Simulation summary

1. La3PdPt2In3 in P-62m: r²SCAN shortest Pd–In bond length 2.81 Å, shortest Pt–In bond length 3.00 Å, shortest La–Pt bond length 3.12 Å
2. BaYZn3GaO7 in P6_3mc: r²SCAN energy separation between the two highest valence bands 0.00 eV
3. Ba2AgAu3As4 in P-4m2: r²SCAN R(450 nm) 40 %, R(550 nm) 40 %, R(633 nm) 39 %, R(650 nm) 39 %
4. K2InCl5·H2O in Pnma: r²SCAN shortest O–H bond length 0.98 Å, shortest H–Cl bond length 2.10 Å, shortest In–O bond length 2.19 Å, shortest In–Cl bond length 2.49 Å, shortest K–Cl bond length 3.29 Å
5. Ag2VF6 in P21/c: r2SCAN+U shifted to the HSE06 gap index of refraction for b-polarized light (589 nm) 1.74, principal refractive index at 589 nm (62° from a) 1.75, n(589 nm) at 22° from c 1.83
6. La5GeS4 in I4/m: r2SCAN+rVV10 E_form -2.21 eV/atom
7. Li4HfVO6 in C2: r2SCAN+U shifted to the HSE06 gap long-wavelength index of refraction 1.97, electronic part of the relative permittivity (ε_el) 3.89, refractive index at 589 nm 2.02, Δn(λ → ∞) 0.157, birefringence Δn at 589 nm 0.179, ν_d 27
8. Ni2ScSnO6 in R3: r2SCAN+U E_form -2.02 eV/atom
9. ordered LaGa0.5Al3.5 in P-4m2: r²SCAN principal component of the electric field gradient at the lanthanum site 3.52 ×10²¹ V/m², EFG asymmetry parameter η at the La site 0.22, absolute value of the nuclear quadrupole coupling constant of lanthanum 17.6 MHz, maximum lanthanum nuclear quadrupole resonance (NQR) frequency 3.74 MHz, principal component of the electric field gradient at the gallium site -4.97 ×10²¹ V/m², EFG asymmetry parameter η at the Ga site 0.00
10. GeNb2Se4 in P2_1/c: r2SCAN+rVV10 atomic volume 22.1 Å³/atom
11. Ba4Ce3O10 in I4/mmm: r²SCAN density ρ 6.09 g/cm3
12. SrLa5Al3 in P6_3/mcm: r²SCAN plasma energy 2.28 eV, Fermi velocity v_F (rms) 2.59 ×10⁵ m/s, ρ_0 × λ 25.9 ×10⁻¹⁶ Ω m², minimum plasma energy ħω_p 1.90 eV, Drude plasma energy (maximum over directions) 2.90 eV, resistivity–mean free path product along the best axis 15.0 ×10⁻¹⁶ Ω m²
13. Y3CuZn3 in C2/m: r²SCAN R(450 nm) 47 %, R(550 nm) 57 %, R(633 nm) 60 %, R(650 nm) 60 %
14. V3Al2 in C2/c: r²SCAN resistivity–mean free path product along the worst axis 20.7 ×10⁻¹⁶ Ω m²
15. C16H28N2O5 in P1: r2SCAN+rVV10 atomic volume 8.2 Å³/atom
16. C13H17N5OS2Zn in P-1: r2SCAN+rVV10 hull distance 204 meV/atom, cohesive energy 4.61 eV/atom, density ρ 1.62 g/cm3
17. Ti2NiPt2CuZn2 in P-4m2: r²SCAN average Bader charge of Ti 1.54 e, average Bader charge of Ni -0.33 e, average Bader charge of Pt -1.55 e, average Bader charge of Cu -0.25 e, average Bader charge of Zn 0.30 e
18. BaMgCdAs2 in P3m1: r2SCAN+rVV10 mean Ba Bader volume 27.6 Å³, mean Mg Bader volume 7.3 Å³, mean Cd Bader volume 23.2 Å³, mean As Bader volume 38.3 Å³
19. KUVO6 in P21/c: r²SCAN G 19.4 GPa, tensile modulus 49.4 GPa, transverse contraction ratio 0.27, density ρ 4.92 g/cm3, bulk modulus of elasticity 25.0 GPa, universal anisotropy factor A_U 3.6
20. NiPt in Pmma: r²SCAN G 55.9 GPa, tensile modulus 155 GPa, transverse contraction ratio 0.38, density ρ 16 g/cm3, bulk modulus of elasticity 219 GPa, universal anisotropy factor A_U 8.2
21. AgPb2IrO6 in R3: HSE06 calculated band gap 0.38 eV
22. NaScAt4 in P2/m: r2SCAN+rVV10 hole effective mass along the b axis 0.30 m0, m_h* (∥ a) 2.1 m0, effective mass of holes in the c direction 30 m0
23. WNi9In2 in P4/mmm: r²SCAN minimum Ni–Ni interatomic distance 2.50 Å, shortest W–Ni bond length 2.50 Å, shortest Ni–In bond length 2.59 Å
24. AcIrF7 in P2_1: r²SCAN mean Ac Bader volume 21.5 Å³, mean Ir Bader volume 12.2 Å³, mean F Bader volume 15.6 Å³